Simulation summary

| Formula | Symmetry | Case | Functional | Remark | Result |
|---|---|---|---|---|---|
| Cl-substituted, OH-terminated amorphous InGaZnO4 (rearranged, 1.7 OH nm⁻² replaced) | - | reaction OH(surface) + HCl(g) → Cl(surface) + H2O(g), 1.16 nm² surface cell | r2SCAN+rVV10 | not checked against measurements; one patch of a glass that a learned potential made | mean energy of reaction for building up this coverage from zero -0.79 eV; mean ΔE_rxn from 0.9 nm⁻² up to this coverage -0.69 eV |
| quartz (silicon(IV) oxide) | #154 | vacancy-C pair (Vac_O–C_Si), C1-symmetric defect with net charge +2 | r2SCAN | further local modes may be missing | average distance between the defect C atom and 3 neighboring O atoms 1.281 Å; total magnetic moment (spin contribution) 0 μB |